Computed values

With LDA, we obtain for the (001) surface plane of CoZrSi in Pnma (film thickness 7.0 Å) a DOS near E_F (about ±0.2 eV) of 1.014 states/eV per atom.
Calculations on TiWO3 in C2/m with MS0 yield a DOS near E_F (about ±0.2 eV) of 0.555 states/eV per atom.
Calculations on the (110) surface plane of AgAuHf in P4/mmm (film thickness 5.0 Å) with SOGGA yield a DOS near E_F (about ±0.2 eV) of 0.626 states/eV per atom.
With PBEsol, we obtain for the (110) surface plane of ZnPtHfMg in F-43m (film thickness 6.8 Å) a DOS near E_F (about ±0.2 eV) of 0.720 states/eV per atom.
Calculations on the (100) surface plane of PdPtZr6 in I4/mmm (film thickness 11.7 Å) with r2SCAN yield a DOS near E_F (about ±0.2 eV) of 0.898 states/eV per atom.
Calculations on a film, in (100) orientation, of AlGaAu2Ca (roughly 8 Å in thickness, outermost Al sites occupied by In) with HSE06 yield a DOS near E_F (about ±0.2 eV) of 0.431 states/eV per atom.
Calculations on a 2D slab of AgC2S2O6F6 in P-1 (2 layers thick) with rVV10 yield a DOS near E_F (about ±0.2 eV) of 0.149 states/eV per atom.
With r2SCAN, we obtain for Hf2O in Pnnm a DOS near E_F (about ±0.2 eV) of 0.270 states/eV per atom.
Calculations on a (001) film of Ni3P (about 10 Å thick, with Cu for the outermost Ni) with r2SCAN yield a DOS near E_F (about ±0.2 eV) of 0.434 states/eV per atom.
With r2SCAN, we obtain for the (101) surface of Au4Cu in I4/mmm (11.3 Å film) a DOS near E_F (about ±0.2 eV) of 0.283 states/eV per atom.
With HSE06, we obtain for the (110) surface of GdPd2In in Fm-3m (4.8 Å film) (remark: doubtful) a DOS near E_F (about ±0.2 eV) of 0.342 states/eV per atom.
Calculations on the (110) surface plane of NiSc2Mg in P4/mmm (film thickness 4.5 Å) with r2SCAN+rVV10 yield a DOS near E_F (about ±0.2 eV) of 0.953 states/eV per atom.
With r2SCAN+SOC, we obtain for the (110) surface plane of Al4PdY5 in P4/mmm (film thickness 7.5 Å) a DOS near E_F (about ±0.2 eV) of 0.973 states/eV per atom.
Calculations on the (001) surface plane of AlNi4 in I4/m (film thickness 7.1 Å) with r2SCAN+rVV10 yield a DOS near E_F (about ±0.2 eV) of 1.531 states/eV per atom.
With r2SCAN, we obtain for the (100) surface of ZrCoPt2 in I4/mmm (5.8 Å film) a DOS near E_F (about ±0.2 eV) of 0.881 states/eV per atom, a degree of spin polarisation around E_F of -10.18 % and a largest single-site spin moment (m_max) of 2.110 Bohr magnetons.
Calculations on fcc RuH with r2SCAN+SOC yield a DOS near E_F (about ±0.2 eV) of 0.558 states/eV per atom and an avg. Fermi velocity v_F of 6.117 10⁵ m/s.
With HSE06, we obtain for the (110) surface of Pt4Ni5 in C2/m (10.0 Å film) a DOS near E_F (about ±0.2 eV) of 0.307 states/eV per atom, a degree of spin polarisation around E_F of -21.50 % and a largest single-site spin moment (m_max) of 1.414 Bohr magnetons.
Calculations on a (11-20) film of BaSrPtSi (about 11 Å thick (on the ordered crystal's own axes), with K for the outermost Ba) with HSE06 yield a DOS near E_F (about ±0.2 eV) of 0.542 states/eV per atom.
With r2SCAN, we obtain for the (010) surface plane of AlPd2Ba in Pmmn (film thickness 10.4 Å) a DOS near E_F (about ±0.2 eV) of 0.495 states/eV per atom.
Calculations on the (010) surface plane of Cu3Co3Ta2 in Cm (film thickness 5.4 Å) with HISS yield a DOS near E_F (about ±0.2 eV) of 0.370 states/eV per atom.
Calculations on the (010) surface plane of Cd6SSe5 in Cmmm (film thickness 16.8 Å) with LDA yield a DOS near E_F (about ±0.2 eV) of 0.360 states/eV per atom.
With optB86b-vdW, we obtain for the (001) surface plane of PdV in P4/nmm (film thickness 11.9 Å) (remark: doubtful) a DOS near E_F (about ±0.2 eV) of 1.283 states/eV per atom.
Calculations on RuCoGa2 in Fm-3m with r2SCAN+rVV10 yield a DOS near E_F (about ±0.2 eV) of 0.318 states/eV per atom and an avg. Fermi velocity v_F of 6.854 10⁵ m/s.
With LDA, we obtain for the (11-20) surface of Sc4InC2S in P-6m2 (8.4 Å film) (remark: doubtful) a DOS near E_F (about ±0.2 eV) of 0.417 states/eV per atom.
With r2SCAN+D3(BJ)+SOC, we obtain for PdPtLa2Mg4 in Amm2 a DOS near E_F (about ±0.2 eV) of 0.511 states/eV per atom.
Calculations on RhMo2Ta3 in Cmmm with vdW-DF-cx yield a DOS near E_F (about ±0.2 eV) of 0.454 states/eV per atom.
With PBEsol, we obtain for the (010) surface plane of RhRu5 in Cm (film thickness 5.4 Å) a DOS near E_F (about ±0.2 eV) of 1.506 states/eV per atom.
With HSE06, we obtain for a film, in (100) orientation, of Ni8Pt2Fe (thickness ≈ 12 Å, indices referred to the ordered cell, Co substituted for the outermost Pt) a DOS near E_F (about ±0.2 eV) of 0.240 states/eV per atom, a degree of spin polarisation around E_F of -14.85 % and a largest single-site spin moment (m_max) of 3.418 Bohr magnetons.
With rev-vdW-DF2, we obtain for a 2D slab of RhSb3S8 in R-3m (2 layers thick) a DOS near E_F (about ±0.2 eV) of 0.506 states/eV per atom.
Calculations on ZnAuLaAs2 in P3m1 with PBEsol yield a DOS near E_F (about ±0.2 eV) of 0.065 states/eV per atom.
With r2SCAN, we obtain for the (001) surface plane of V2Ti2ZrN5 in I4/mmm (film thickness 10.6 Å) a DOS near E_F (about ±0.2 eV) of 0.648 states/eV per atom.
With HSE06, we obtain for the (10-10) surface plane of Al3PtY3Si2 in P-62m (film thickness 11.8 Å) (remark: doubtful) a DOS near E_F (about ±0.2 eV) of 0.216 states/eV per atom.